Relaxed structures from a DFT study of the recoil ejection of Zr from the surface of bare ZrN(100)

They can include metastable forms, forms that only their symmetry keeps from distorting, and reference structures, such as a clean host or a free molecule. Many lattices were held, and may come from another functional. Learned potentials proposed many of the starting structures, and made any amorphous part.

A slab (32 N and 32 Zr atoms), relaxed in PBEsol with the first 32 atoms held:
64
Lattice="9.1544 0 0 0 9.1544 0 0 0 21" pbc="T T F"
N 0 0 2
Zr 2.289 0 2
N 4.577 0 2
Zr 6.866 0 2
Zr 0 2.289 2
N 2.289 2.289 2
Zr 4.577 2.289 2
N 6.866 2.289 2
N 0 4.577 2
Zr 2.289 4.577 2
N 4.577 4.577 2
Zr 6.866 4.577 2
Zr 0 6.866 2
N 2.289 6.866 2
Zr 4.577 6.866 2
N 6.866 6.866 2
Zr 0 0 4.289
N 2.289 0 4.289
Zr 4.577 0 4.289
N 6.866 0 4.289
N 0 2.289 4.289
Zr 2.289 2.289 4.289
N 4.577 2.289 4.289
Zr 6.866 2.289 4.289
Zr 0 4.577 4.289
N 2.289 4.577 4.289
Zr 4.577 4.577 4.289
N 6.866 4.577 4.289
N 0 6.866 4.289
Zr 2.289 6.866 4.289
N 4.577 6.866 4.289
Zr 6.866 6.866 4.289
N 0 0 6.585
Zr 2.289 0 6.573
N 4.577 0 6.585
Zr 6.866 0 6.573
Zr 0 2.289 6.573
N 2.289 2.289 6.585
Zr 4.577 2.289 6.573
N 6.866 2.289 6.585
N 0 4.577 6.585
Zr 2.289 4.577 6.573
N 4.577 4.577 6.585
Zr 6.866 4.577 6.573
Zr 0 6.866 6.573
N 2.289 6.866 6.585
Zr 4.577 6.866 6.573
N 6.866 6.866 6.585
Zr 0 0 8.756
Zr 4.577 0 8.756
Zr 2.289 2.289 8.756
Zr 6.866 2.289 8.756
Zr 0 4.577 8.756
Zr 4.577 4.577 8.756
Zr 2.289 6.866 8.756
Zr 6.866 6.866 8.756
N 2.289 0 8.891
N 6.866 0 8.891
N 0 2.289 8.891
N 4.577 2.289 8.891
N 2.289 4.577 8.891
N 6.866 4.577 8.891
N 0 6.866 8.891
N 4.577 6.866 8.891

A slab (32 N and 32 Zr atoms), relaxed in RPBE with the first 32 atoms held:
64
Lattice="9.1544 0 0 0 9.1544 0 0 0 21" pbc="T T F"
N 0 0 2
Zr 2.289 0 2
N 4.577 0 2
Zr 6.866 0 2
Zr 0 2.289 2
N 2.289 2.289 2
Zr 4.577 2.289 2
N 6.866 2.289 2
N 0 4.577 2
Zr 2.289 4.577 2
N 4.577 4.577 2
Zr 6.866 4.577 2
Zr 0 6.866 2
N 2.289 6.866 2
Zr 4.577 6.866 2
N 6.866 6.866 2
Zr 0 0 4.289
N 2.289 0 4.289
Zr 4.577 0 4.289
N 6.866 0 4.289
N 0 2.289 4.289
Zr 2.289 2.289 4.289
N 4.577 2.289 4.289
Zr 6.866 2.289 4.289
Zr 0 4.577 4.289
N 2.289 4.577 4.289
Zr 4.577 4.577 4.289
N 6.866 4.577 4.289
N 0 6.866 4.289
Zr 2.289 6.866 4.289
N 4.577 6.866 4.289
Zr 6.866 6.866 4.289
N 0 0 6.639
N 4.577 0 6.639
N 2.289 2.289 6.639
N 6.866 2.289 6.639
N 0 4.577 6.639
N 4.577 4.577 6.639
N 2.289 6.866 6.639
N 6.866 6.866 6.639
Zr 2.289 0 6.656
Zr 6.866 0 6.656
Zr 0 2.289 6.656
Zr 4.577 2.289 6.656
Zr 2.289 4.577 6.656
Zr 6.866 4.577 6.656
Zr 0 6.866 6.656
Zr 4.577 6.866 6.656
Zr 0 0 8.878
Zr 4.577 0 8.878
Zr 2.289 2.289 8.878
Zr 6.866 2.289 8.878
Zr 0 4.577 8.878
Zr 4.577 4.577 8.878
Zr 2.289 6.866 8.878
Zr 6.866 6.866 8.878
N 2.289 0 9.036
N 6.866 0 9.036
N 0 2.289 9.036
N 4.577 2.289 9.036
N 2.289 4.577 9.036
N 6.866 4.577 9.036
N 0 6.866 9.036
N 4.577 6.866 9.036
